Calculated properties

Crystal; Space group; Method; Result
MgPt4Sr; #216; DFT (r2SCAN); "nearest neighbours (Pt–Pt) 2.69 Å; nearest neighbours (Mg–Pt) 3.17 Å; nearest neighbours (Sr–Pt) 3.17 Å"
Ag2Mg3Zn; #123; DFT (r2SCAN); "unscreened plasma energy of free electrons 7.76 eV; least unscreened plasma energy over polarisations 7.40 eV; lowest plasmon 9.10 eV; plasmonic quality −ε1/ε2 at 633 nm 1.6; sunlight absorbed by an opaque piece 17 %; daylight through a 10 nm film 20 %"